SrMg4Ge3 [P4/mmm] by DFT-r2SCAN -> DOS within ~0.4 eV of E$_{F}$ 0.137 states/eV per atom
Al$_{2}$MoNi$_{9}$ [P4/mmm, #123], manganese at the nickel position (site 4 of 4), 11.1% Mn by DFT (LDA) -> DOS within ~0.4 eV of E$_{F}$ 0.793 states/eV per atom, spin polarization around the Fermi energy -20.57 %, total spin magnetic moment of the cell 2.449 μ_B, maximum spin magnetic moment on a single atom 2.384 μ_B
Ga$_{4}$La$_{2}$SnZn$_{3}$ [C222, #21] by HSEsol -> DOS within ~0.4 eV of E$_{F}$ 0.227 states/eV per atom
Ta2NbW2Mo [I4mm] by DFT-r2SCAN -> DOS within ~0.4 eV of E$_{F}$ 0.738 states/eV per atom, mixing enthalpy with respect to P4/mmm Ta$_{3}$W$_{2}$Mo and P4/mmm Nb$_{3}$W$_{2}$Mo -0.418 meV/atom
Ti4S6TeSe [Cm] by rev-vdW-DF2 -> DOS within ~0.4 eV of E$_{F}$ 0.343 states/eV per atom, mixing enthalpy with respect to Pm Ti$_{2}$S$_{3}$Se and Pm Ti$_{2}$S$_{3}$Te 2.919 meV/atom
CCo$_{2}$MgRh [Pmmm, #47], aluminum at the magnesium position, 1 in 6 by DFT-PBEsol -> DOS within ~0.4 eV of E$_{F}$ 0.774 states/eV per atom, spin polarization around the Fermi energy -29.92 %, total spin magnetic moment of the cell 5.076 μ_B, maximum spin magnetic moment on a single atom 0.447 μ_B
Sb$_{4}$Sc$_{5}$Se [Immm, #71], neutral interstitial antimony, 30-atom cell by DFT-PBEsol -> DOS within ~0.4 eV of E$_{F}$ 0.327 states/eV per atom
Hf$_{3}$Sb$_{3}$Ti$_{2}$ [P6$_{3}$/mcm, #193] by DFT-HSE06 -> DOS within ~0.4 eV of E$_{F}$ 0.627 states/eV per atom